First-principles data

Sn2 Sr2 Zn1 (C2/m) | r²SCAN | Bader volume averaged over Sr sites 21.7 Å³ | Bader volume averaged over Zn sites 23.0 Å³ | Bader volume averaged over Sn sites 41.1 Å³
SrAl4O7 (Pmn21) | HSE | theoretical bandgap 5.77 eV [measured: SrAl4O7 (C2/c): optical gap 5.11 eV (powder, doped with 15% Dy3+, combustion synthesis, UV absorption)]
As2 Pt1 S6 Tl2 (P-3) | r²SCAN+rVV10 | valence-band separation E_v1 − E_v2 0.41 eV
K2 O12 P4 Sr1 (I-4) | r²SCAN shifted to the HSE06 gap | refractive index in the long-wavelength limit 1.55 | electronic contribution to the dielectric constant 2.39 | real part of the complex refractive index at 589 nm 1.56 | optical anisotropy Δn in the long-wavelength limit 0.011 | birefringence at 589 nm 0.011 | Abbe number 83
Au1 Ca1 Mg1 Zn1 (F-43m) | r²SCAN | Bader volume averaged over Ca sites 13.0 Å³ | Bader volume averaged over Mg sites 7.5 Å³ | Bader volume averaged over Au sites 35.5 Å³ | Bader volume averaged over Zn sites 26.3 Å³
Na4 Pm3 S8 Tb1 (R-3m) | r²SCAN | ΔE_f -2.11 eV/atom
zircon-type YPO4 | r²SCAN | valence-band separation E_v1 − E_v2 0.07 eV
In3 Mo1 Nb12 (Pmmm) | r²SCAN | Nb 4d orbital occupancy per atom 4.2 | centroid of the occupied Nb 4d PDOS (E_F = 0) -1.79 eV | Mo 4d orbital occupancy per atom 5.2 | centroid of the occupied Mo 4d PDOS (E_F = 0) -1.95 eV | In 5s orbital occupancy per atom 1.0 | centroid of the occupied In 5s PDOS (E_F = 0) -6.49 eV
La1 Ni1 P1 Rh1 Sb1 (P4/nmm) | r²SCAN | Bader volume averaged over La sites 20.4 Å³ | Bader volume averaged over Ni sites 14.4 Å³ | Bader volume averaged over Rh sites 17.3 Å³ | Bader volume averaged over Sb sites 22.3 Å³ | Bader volume averaged over P sites 17.4 Å³
Am5CmN6 (C2/m) | r²SCAN | resistivity–mean free path product along the worst axis 22.9 ×10⁻¹⁶ Ω m² | spin polarization of the current 100 %
Ba2InF8 (P-1) | r²SCAN | magnetic moment 0.09 μB/atom
C2 S1 Sc4 Te1 (P-6m2) | r²SCAN | reflectivity at 450 nm 34 % | reflectivity at 550 nm 39 % | reflectivity at 633 nm 35 % | reflectivity at 650 nm 34 %